We ran optB88-vdW//rev-vdW-DF2 on the reaction Al(CH2CHCH2)(C2H5)* → Al(C2H5)* + CH2CHCH2* on Al/Ir-terminated IrAl(110) (remark: the same calculation in rev-vdW-DF2 missed its lab check) and found that its reaction barrier measured from the adsorbed reactant is 0.29 eV.

When the surface reaction CH3OH_ads → CH3O_ads + H_ads on Mo(110) with 6.2 × 10¹⁴ cm⁻² of preadsorbed Br (1.12 nm² cell) is calculated with harmonic transition-state theory on RPBE//rev-vdW-DF2 (remark: any barrier to entering the layer is left out), the log10 of the reactive sticking probability at 300 °C, assuming no blocking by the layer is -6.5.

When the reaction Mo(NMe2)4 → C8H23MoN4* + H* (by C-H scission; Mo(NMe2)4 = tetrakis(dimethylamido)molybdenum) on clean copper (111) surface (0.88 nm² cell, gas at 10 Pa) is calculated with transition-state theory on r2SCAN+rVV10 (remark: this method missed its lab check on sticking probabilities; crowded by its periodic images; with estimated vibrations), the Arrhenius activation energy referenced to the adsorbed state at 250 °C is 0.63 eV, the log₁₀ of the Arrhenius prefactor for the surface reaction starting from the adsorbed state, in s⁻¹, at 250 °C is 13.8, the log10 of the rate constant from the adsorbed state in s⁻¹ at 250 °C is 7.7, the log10(k_rev/s⁻¹) at 250 °C is 8.4 and the log10 γ (γ = reaction probability per collision) at 250 °C is 0.0.

We ran rev-vdW-DF2 on an antiparallel MoSe2-on-WSe2 heterobilayer with AbA CbC stacking (sites lettered from the bottom, anions in capitals, strained to a common lattice, in an applied vertical field D/ε0, positive upward, atoms held fixed) (remark: not checked against measurements) and found that its energy relative to AbA BaB stacking at 2 V/nm is 24.93 meV per unit cell.

We ran r2SCAN+rVV10 on a free-standing (111) film of 5 cation layers cut from cubic P-43m ZrO2 (bare, held to its symmetry) (remark: not checked against measurements; keeps its phase only while its symmetry is held) and found that its mean cation–O bond length for 3-coordinate O on the higher-vacuum-level side is 2.23 angstrom, its mean Bader charge on O atoms coordinated to 3 cations on the higher-vacuum-level face is -1.35 e, its mean cation–O bond length for 4-coordinate O on the higher-vacuum-level side is 2.20 angstrom and its mean Bader charge on O atoms coordinated to 4 cations on the higher-vacuum-level face is -1.34 e.

We ran HSE06 on r2SCAN geometries on an O atom (bonded to 1 In, 1 Ga and 2 Zn; 3.39 Å from the defect) at an O vacancy holding one H (charge +1; as H on metal; the missing O was bonded to 2 In and 2 Zn; nearest metals Zn at 1.8 Å, Zn at 1.9 Å, In at 2.2 Å, In at 2.6 Å and Ga at 3.4 Å) in amorphous In-Ga-Zn-O (In:Ga:Zn = 2:1:2) (remark: such values missed their lab check; a learned potential made the glass) and found that its ¹⁷O quadrupolar coupling constant C_Q is 1.50 MHz.

We ran BEEF-vdW on rescaled rev-vdW-DF2 geometries on one Ir atom filling a single Al vacancy 2.5 Å beneath the Al/Sc-terminated (111) facet of Al3Sc (remark: the same calculation in rev-vdW-DF2 missed its lab check on pure metals) and found that its substitution energy of Ir for Al relative to bulk Ir and bulk Al is -0.84 eV and its energy of the impurity at this site relative to the same kind of site 4.9 Å deep (negative means more stable here) is 0.10 eV.

We ran DFT (r2SCAN) on an In atom (bonded to 5 O; 2.63 Å from the defect) at interstitial H (charge +1; as a hydroxyl; nearest metals Zn at 2.5 Å, In at 2.6 Å, In at 2.6 Å, In at 2.7 Å and Ga at 2.9 Å) in InGaZnO4 (amorphous, low density, 5.53 g/cm³) (remark: such values missed their lab check, which had only other elements; a learned potential made the glass) and found that its C_Q(¹¹⁵In) is 343 MHz and its ηQ is 0.60.

We ran r2SCAN+rVV10 on the etch step CHF3(g) → CHF2 (on 1 Au) + F (on 2 Au) (CHF3 breaking its C-F bond) on clean (111) surface of gold (1.16 nm² cell) (remark: a structure isn't fully relaxed) and found that its ZPE(TS) − ZPE(adsorbed state) is -0.09 eV and its zero-point energy correction to the transition-state energy, relative to the separated reactants is -0.09 eV.

We ran PBEsol ΔSCF on HSE06 geometries on an added F atom (bonded to 1 Si at 1.61 Å; 0.3 Å into the Si from the interface) at an O vacancy with added 2 F (charge 0; 0.4 Å into the amorphous SiO2 from the interface) in a stack of model 2 of the SiO2/Si(001) interface (remark: atoms' shifts narrowly missed their lab check; one small model of the interface) and found that its binding energy of the fluorine 1s core level with respect to the top of the silicon valence band, calibrated on one measured line is 685.31 eV.

When the reaction Ge2H6(g) + H* → GeH3* + GeH4(g) (exchange with a surface group; the molecule's Ge atom gives one of its own H atoms to the leaving group, and takes the surface's) at a surface Si atom on H-passivated Si(001)-(2×1) (2.36 nm² cell) is calculated with ωB97M-V//r2SCAN+rVV10 with a CCSD(T) cluster correction (remark: not checked against measurements), the ΔE_ads before reaction (negative if bound) is -0.47 eV, the reaction energy ΔE, separated reactants → separated products is -0.18 eV, the reaction energy from separated reactants to adsorbed products, before desorption is -0.39 eV and the E_des (product) is 0.21 eV.

When an F atom (in C4HF5, which has no bond to the surface; bonded to C; F-C 1.34 Å) of reacted hexafluorobutadiene (split into C4HF5 (with H from the slab, with no bond to the surface) and HF (with H from the slab, with no bond to the surface)) on TiN(111) with a complete O monolayer at the would-be N positions and 1/3 ML of H bound to O (coverage 1.08 per nm²) is calculated with r2SCAN ΔSCF on r2SCAN+rVV10 geometries (remark: not checked against measurements; an idealized termination; other products may be lower), the initial-state part of the F 1s shift (relative to F bonded to C in gaseous C4F6, 1.35 Å from its heavy neighbour, after adding the adsorbate-free surface's work function) is -2.08 eV.

When a Ga atom (bonded to 4 O; 3.78 Å from the defect) at interstitial H (charge +1; as a hydroxyl; nearest metals Ga at 2.5 Å, Zn at 2.7 Å, In at 2.8 Å, Ga at 3.4 Å and Ga at 3.4 Å) in amorphous In-Ga-Zn oxide (In:Ga:Zn = 1:3:2) is calculated with HSE06 on r2SCAN geometries (remark: such values missed their lab check; a learned potential made the glass), the NQCC C_Q for Ga-71 is -12.0 MHz.

When As on Hf's site in monoclinic HfO2 (P21/c) (net spin 1 μB at charge 0 and 0 μB at charge -1) is calculated with HISS + one-dimensional multiphonon theory with HSE06 coupling (remark: one charge is never the lowest (negative U); the host also self-traps holes; other routes probably dominate; near or past the s-wave limit, so it only shows fast capture; such values missed their lab check badly, and real capture can be far faster), the hole capture cross section by direct multiphonon emission at 300 K for the defect in charge state -1 is 7.2e-18 cm².

We ran ωB97M-V//ωB97X-D3(BJ) on the gas-phase dissociation ZrF4(thf)⁻ → ZrF3(thf) + F⁻ (thf: tetrahydrofuran) (remark: not checked against measurements; the ion is at best metastable; a dipole-bound anion wouldn't show in this basis) and found that its E_diss at 0 K is 3.30 eV.

When gaseous Hf(C5H4SiMe3)(C7H7) (C5H4SiMe3 has SMILES C[Si](C)(C)c1cc[cH-]c1, C7H7 has SMILES C1=CC=C[CH-]C=C1) (from the crystal with space group P21/c, 4 formula units per primitive cell, hypothetical packing copied from the Zr analogue) is calculated with rev-vdW-DF2, the total dipole moment is 2.11 D, the lowest harmonic vibrational frequency is 20 cm⁻¹ and the mean Hf-C bond length is 2.372 angstrom.

We ran r2SCAN-D4//ωB97X-D3(BJ) on the gas-phase dissociation NbO(OMe)2 → Nb(OMe)2 + O (remark: not checked against measurements) and found that its dissociation energy at 0 K is 7.30 eV.

When an O atom (bonded to 2 In and 1 Ga; 3.03 Å from the defect) at interstitial H (charge -1; as H on metal; nearest metals Ga at 1.7 Å, In at 2.0 Å, Ga at 2.7 Å, In at 3.3 Å and In at 3.3 Å) in indium gallium oxide (amorphous, 1 In per 1 Ga) is calculated with LAK on r2SCAN geometries (remark: such values missed their lab check; a learned potential made the glass; usually not the lowest form at this charge), the ¹⁷O quadrupolar coupling constant C_Q is 5.27 MHz.

When the aqueous cleavage of the Ge-Ge bond of GeH2(OH)-GeH3 (a cluster model of germanium) by F⁻ (3 further explicit waters, etchant at 1 mol/L, associative path) is calculated with LC-ωPBE-D3(BJ)/SMD//B3LYP-D4 (remark: this method missed its lab check; no saddle was found, so a constrained structure stands in for it; in ωB97M-V/SMD it lies below a neighboring minimum, so is no barrier from that side), the ΔG(TS3, Ge–O formation) vs. separated reactants at 25 °C is 131.6 kJ/mol.

We ran transition-state theory on optB88-vdW//r2SCAN+rVV10 on tricarbonyl(trimethylenemethane)ruthenium adsorbed on a full inhibitor layer of acetic acid (bound by AcOH + OH* → C2H3O2* + H2O; 3.4 per nm²), less one molecule per cell, on amorphous WO3 with 4.1 OH per nm² (a model of tungsten's native oxide) (1.46 nm² cell, gas at 10 Pa) (remark: not checked against measurements; one patch of a glass that a learned potential made; with estimated vibrations) and found that its log10(equilibrium coverage) of the molecularly adsorbed species at 250 °C, as a fraction of sites and with reactions neglected is -5.3.

We ran DFT (r2SCAN) on an In atom (bonded to 6 O at 2.04 to 2.62 Å) in amorphous In-Ga-Zn oxide (In:Ga:Zn = 2:2:1) (defect-free, quenched sample 6) (remark: such values missed their lab check, which had only other elements; a learned potential made the glass) and found that its C_Q(¹¹⁵In) is 250 MHz and its ηQ is 0.57.

We ran r2SCAN+rVV10 on the reaction H* + H* → H2(g) (recombinative desorption; both atoms leave one Ge atom) with both atoms from the first of two neighbouring top atoms that aren't dimerised (GeH-H and GeH-H) on H-covered Ge(001)-2×1, strained by +1.5% in its plane (2.64 nm² cell) and found that its d(H–H) at the TS (bond formed) is 1.22 angstrom, its R(Ge-H) in the transition-state geometry, shorter of the two bonds broken is 1.60 angstrom, its TS bond length of the longer of the two Ge–H bonds that are cleaved is 1.71 angstrom and its lower limit of the transition-state imaginary frequency is 1148 cm⁻¹.

We ran one-shot HSE06 on r2SCAN+rVV10 orbitals and geometries on a free-standing (100) film of 6 cation layers cut from cubic (fluorite, Fm-3m) CeO2 (with 3 H2O taken up on each face per 29 Å² cell) (remark: not checked against measurements; some molecules are loosely bound and turn easily; sensitive to the arrangement of H; one-shot gaps come out too wide in this compound; the k-mesh can miss a band edge) and found that its EEA on the high-vacuum-level side of the film is 3.07 eV, its electron affinity (EA) on the lower-vacuum-level side is 2.79 eV and its calculated energy gap (counting any surface states) is 4.5 eV.

We ran r2SCAN-D4//ωB97X-D3(BJ) on gaseous RhF2(OH)⁻ (doublet, anion of: difluoro(hydroxo)rhodium) and found that its electronic energy of the S = 3/2 state relative to the S = 1/2 state is 0.31 eV.